DFT results

As2O3 (Fdd2)
functional: r2SCAN
calculated band gap: 3.82 eV
experimental value: As2O3 (monoclinic, P21/c): band gap = 4.0 eV

Zr6Mn2FeRh3 (Cmmm)
functional: vdW-DF-cx
remark: doubtful: it includes the strain energy of another functional's geometry
formation energy referenced to the P4/mmm phases of Zr2MnRh and Zr2FeRh: 1.466 meV/atom